{"formula": "amorphous SiO2 of ordinary density, built by bond switching", "case": "one He atom, at one cell's bottleneck, in a ring of 11 Si and 11 O atoms, centred 2.53 Å from the nearest atom of the undisturbed glass, closest contact He to O 2.57 Å, at the transition state", "xc": "r2SCAN+rVV10", "remark": "the glass is a bond-switching model", "harmonic wavenumber of the guest with the glass held still (highest mode) [cm-1]": 290, "harmonic wavenumber of the guest with the glass held still (2nd highest mode) [cm-1]": 100}
{"formula": "SiH(NMe2)3 adsorbed on bare amorphous InGaZnO4", "case": "intact molecule, surface coverage 0.86 nm^-2", "xc": "r2SCAN+rVV10", "remark": "one small patch, and a learned potential made the glass; at best metastable, as a reacted form is lower in r2SCAN+rVV10; a bond of the surface opens", "shortest bond from adsorbate N to surface Ga [Å]": 1.94, "shortest bond from adsorbate Si to surface O [Å]": 1.70, "largest change in Si-N bond length on adsorption [Å]": 0.257, "largest change in C-N bond length on adsorption [Å]": 0.044, "largest change in Si-H bond length on adsorption [Å]": 0.031}